Q: What does r2SCAN + SOC give for rhombohedral CaPtB2O6 (R-3)?
A: The r²SCAN bandgap including SOC is 2.72 eV.

Q: What does r2SCAN + SOC give for orthorhombic CdAgRb2Br5 (Cmc21)?
A: The r²SCAN bandgap including SOC is 2.33 eV.

Q: What does r2SCAN + SOC give for monoclinic TlK3Rb2Br6 (C2/m)?
A: The r²SCAN bandgap including SOC is 3.99 eV.

Q: What does r2SCAN + SOC give for monoclinic Cu5Cs3O4 (P21/c)?
A: The r²SCAN bandgap including SOC is 1.97 eV.